Calculated properties

[r2SCAN+rVV10] LiTlZrCl6 (P-31c): energy above hull = 31 meV/atom, cohesive energy = 3.95 eV/atom, density = 3.41 g/cm³, formation energy with spin-orbit coupling = -1.944 eV/atom
[r2SCAN+U shifted to the HSE06 gap] NaCoGaF6 (sodium cobalt gallium fluoride) (P-31c, trigonal): refractive index at 589 nm (across c) = 1.45, refractive index at 589 nm (along c) = 1.42
[HSE] MgAu3In (Cm): calculated band gap = 0.00 eV
[r²SCAN] BaMg2ZnSe4 (Cmcm): r2SCAN gap without the coupling = 2.28 eV
[r²SCAN] Mn4GaGe3 (manganese gallium germanide) (R3, rhombohedral) (remark: metallic, and in good metals electrons carry most of the heat): bulk over shear modulus = 1.71, longitudinal sound speed = 4.38 km/s, transverse sound speed = 2.51 km/s, mean sound speed = 2.79 km/s, Debye temperature = 341 K, minimum lattice thermal conductivity = 0.88 W/(m K)
[r2SCAN+rVV10] La3CBi (Cmmm, orthorhombic): resistivity times mean free path along worst axis = 36.2 ×10⁻¹⁶ Ω m², spin polarisation of current = -8 %
[r2SCAN+rVV10] Sr4InS5 (I4): electrons per atom (filled shells, In 5s) = 1.4, band centre from the Fermi level (filled shells, In 5s) = -4.23 eV, electrons per atom (filled shells, In 5p) = 1.4, electrons per atom (filled shells, S 3p) = 5.2, band centre from the Fermi level (filled shells, S 3p) = -2.76 eV
[r2SCAN+rVV10] SrAuBi (P63/mmc): interband ε2 (0.5 eV) = 7.6, interband ε2 (0.75 eV) = 9.6, interband ε2 (1 eV) = 10, interband ε2 (1.25 eV) = 8.8, interband ε2 (1.5 eV) = 8.1, interband ε2 (2 eV) = 28
[r2SCAN+rVV10] TlZnScCl6 (thallium zinc scandium chloride) (P-31c, trigonal): energy above hull = 32 meV/atom, cohesive energy = 3.64 eV/atom, density = 3.54 g/cm³, formation energy with spin-orbit coupling = -1.824 eV/atom
[r²SCAN] Sr2Ni4Sn3Ge (strontium nickel tin germanide) (P-4m2, tetragonal): states at Fermi level with spin-orbit coupling = 0.56 per eV per atom
[HSE] vanadium(III) oxyfluoride (Pnma, orthorhombic): calculated least direct gap = 3.05 eV
[r²SCAN] Sc-Ir-Ga compound Sc4IrGa12 (Im-3m, cubic): elastic constant (C11) = 182 GPa, elastic constant (C12) = 57.4 GPa, elastic constant (C44) = 52.0 GPa
[r2SCAN+rVV10] LiCsGeP2 (C2/m, monoclinic): nearest neighbours (Ge–P) = 2.33 Å, nearest neighbours (Li–P) = 2.41 Å, nearest neighbours (Cs–P) = 3.54 Å
[r2SCAN+U] Tl2NiPtO6 (thallium nickel platinum oxide) (C2/m, monoclinic): electrons per atom (filled shells, Pt 5d) = 7.6, band centre from the Fermi level (filled shells, Pt 5d) = -3.97 eV, electrons per atom (filled shells, O 2p) = 4.9, band centre from the Fermi level (filled shells, O 2p) = -3.61 eV
[r²SCAN] YPd5Sb (yttrium palladium antimonide) (P4/mmm, tetragonal): elastic constant (C11) = 181 GPa, elastic constant (C12) = 107 GPa, elastic constant (C13) = 115 GPa, elastic constant (C33) = 185 GPa, elastic constant (C44) = 61.6 GPa, elastic constant (C66) = 45.9 GPa
[HSE] Rb2LiPbF6 (rubidium lithium lead fluoride) (R-3m, rhombohedral): calculated band gap = 2.68 eV